Simulation summary

Calculations on Zr5TaSb2 (space group No. 140) with r²SCAN yield a bulk modulus B of 109 GPa. With r²SCAN, we obtain for HfPt5Sb (space group No. 123) an elastic tensor component C11 of 264 GPa, an elastic tensor component C12 of 177 GPa, an elastic tensor component C13 of 150 GPa, an elastic tensor component C33 of 275 GPa, an elastic tensor component C44 of 40.6 GPa and an elastic tensor component C66 of 110 GPa. With r²SCAN, we obtain for K4LiPu3O8 (space group No. 166) an E_f of -2.61 eV per atom. Calculations on Ba2CaMnO6 (space group No. 15) with HSE06 yield a maximum absolute site-projected moment within Mn spheres of 2.46 Bohr magnetons and a maximum absolute site-projected moment within O spheres of 0.47 Bohr magnetons. With r²SCAN, we obtain for HfZr3N4 (space group Pm-3m) an E_f of -1.92 eV per atom. Calculations on MgRh2In2 (space group No. 127) with r²SCAN yield an optical absorption per unit volume of a small spherical particle in water between 400 and 700 nm of 18 μm²/μm³ and an optical absorption per unit volume of a small spherical particle in water between 700 and 1350 nm of 7.0 μm²/μm³. With r²SCAN, we obtain for K5Np3O12 (space group No. 189) an atomic volume of 17.2 Å³/atom. Calculations on BiSbF8 (space group No. 11) with r2SCAN+rVV10 yield a Vzz(Bi) of 31.6 ×10²¹ V/m², an asymmetry parameter η of the Bi EFG tensor of 0.27, a Bi quadrupolar coupling magnitude of 323 MHz, a highest-frequency Bi NQR line of 53.5 MHz, a Vzz(Sb) of 3.88 ×10²¹ V/m² and an asymmetry parameter η of the Sb EFG tensor of 0.32. With r2SCAN shifted to the HSE06 gap, we obtain for Fe3Se4S2 (space group Pm) a n∞ of 3.89, an ε_inf of 15.2, a real part of the complex refractive index at 589 nm of 5.23, a long-wavelength birefringence of 0.493, a double refraction for 589 nm light of 1.254 and a photon energy hν at the 1 per micron onset of direct absorption of 1.84 eV. Calculations on AlNb3(AsO4)6 (space group No. 146) with r2SCAN shifted to the HSE06 gap yield a photon energy hν at the 1 per micron onset of direct absorption of 4.95 eV, a computed energy difference ΔE (absorption onset minus band gap) of 0.07 eV, a photon energy hν at the 10 per micron onset of direct absorption of 5.23 eV, an absorption coefficient at 589 nm from direct transitions of 0.00 per μm and a limiting efficiency of a 0.5-micrometre-thick solar cell based on the direct absorption spectrum of 0.0 %. With r²SCAN, we obtain for Rb2NaNpF6 (space group No. 2) an elastic tensor component C11 of 53.8 GPa, an elastic tensor component C12 of 21.3 GPa, an elastic tensor component C13 of 30.1 GPa, an elastic tensor component C22 of 54.3 GPa, an elastic tensor component C23 of 30.1 GPa and an elastic tensor component C33 of 57.0 GPa. Calculations on BaLa2F8 (space group No. 12) with r²SCAN yield a F 2p orbital occupancy per atom of 5.6 and an occupied F 2p band centre relative to the VBM of -1.15 eV.